DFT results

HfVP (space group Pnma)
functional: DFT-r2SCAN
colour CIELAB (L*): 77
colour CIELAB (a*): -1
colour CIELAB (b*): 3
colour CIELAB (C*): 3

Cu1 Os1 Zr3 (space group Cmcm)
functional: DFT-r2SCAN
field gradient Vzz (Cu): -1.74 ×10²¹ V/m²
field gradient's asymmetry (Cu): 0.08
quadrupole coupling size (Cu): 9.26 MHz
highest NQR line (Cu): 4.63 MHz

S4 Sc3 (space group I4/mmm)
functional: DFT-r2SCAN
nearest neighbours (Sc–S): 2.56 Å

SmErIn2Se4 (space group P2/m)
functional: r2SCAN+rVV10
hole mass (normal to the ab plane): 0.13 m_e
hole mass (along b): 0.36 m_e
hole mass (along a): 0.36 m_e

B3 Cd5 F1 O9 (space group Cm)
functional: DFT-r2SCAN
nearest neighbours (B–O): 1.37 Å
nearest neighbours (Cd–O): 2.20 Å
nearest neighbours (Cd–F): 2.30 Å

Eu1 Tl2 Y1 (space group P4/mmm)
functional: DFT-r2SCAN
absorption of a small sphere in water (400 to 700 nm): 19 μm²/μm³
absorption of a small sphere in water (700 to 1350 nm): 5.3 μm²/μm³

Ge2 Pd1 Zr2 (space group P4/mbm)
functional: DFT-r2SCAN
plasma frequency: 2.51 eV
rms Fermi velocity: 2.63 ×10⁵ m/s
resistivity times mean free path: 25.2 ×10⁻¹⁶ Ω m²
lowest plasma frequency: 2.39 eV
highest plasma frequency: 2.56 eV
resistivity times mean free path along best axis: 24.9 ×10⁻¹⁶ Ω m²

Ho1 In1 Pt2 (space group P63/mmc)
functional: DFT-r2SCAN
plasma frequency: 4.90 eV
rms Fermi velocity: 5.73 ×10⁵ m/s
resistivity times mean free path: 13.4 ×10⁻¹⁶ Ω m²
lowest plasma frequency: 4.50 eV
highest plasma frequency: 5.08 eV
resistivity times mean free path along best axis: 12.4 ×10⁻¹⁶ Ω m²

Mg1 Ni2 Sc2 (space group Immm)
functional: DFT-r2SCAN
absorption of a small sphere in water (400 to 700 nm): 17 μm²/μm³
absorption of a small sphere in water (700 to 1350 nm): 6.4 μm²/μm³

As1 Li3 O4 (space group Pmn21)
functional: r2SCAN with spin–orbit coupling
valence spin splitting: 0.00 meV
conduction spin splitting: 0.00 meV

I6 Mg2 Sn1 (space group C2/m)
functional: DFT-HSE06
calculated least direct gap: 3.18 eV
calculated band gap with spin-orbit coupling: 2.85 eV
calculated least direct gap with spin-orbit coupling: 2.94 eV

Ca3 Mg1 Sr4 (space group P4/mmm)
functional: DFT-r2SCAN
volume: 46.6 Å³ per atom